Task: estimate the DFT-HSE06 result for a divacancy (V2) (V$_\text{C}$–V$_\text{C}$) in cubic diamond (C) (charge +1, spin 1/2, about Cs symmetry, nucleus: C with 3 C at 1.49 to 1.51 Å, with the most spin, mean of 2 alike) (remark: may be spin-contaminated).
Answer: isotropic HFCC for ¹³C 157 MHz, anisotropic ¹³C HFC A$_{aniso}$ (A∥ = A$_{iso}$ + 2A_aniso) 44.9 MHz, ∫(ρ↑ − ρ↓) dV over the atom's Voronoi cell 0.437 electrons, s-orbital spin population in the atom's PAW sphere 0.030 electrons and p-orbital spin population in the atom's PAW sphere 0.249 electrons

Task: estimate the r2SCAN+rVV10 result for TiO$_{2}$ (anatase, 8 f.u.) with Y on 2 of the Ti sites and Cl on 2 of the O sites (lowest-energy configuration in the search, zero-stress geometry, symmetry P-1) (remark: not checked against measurements; functionals give different forms of the anatase cell).
Answer: mean distance between yttrium and its coordinating neighbours 2.270 Å, minimum bond length around Y 2.178 Å, effective co-ordination number of yttrium 5.1, maximum deviation of yttrium from its ideal crystallographic position 0.54 Å, mean distance between titanium and its coordinating neighbours 1.919 Å and minimum bond length around Ti 1.776 Å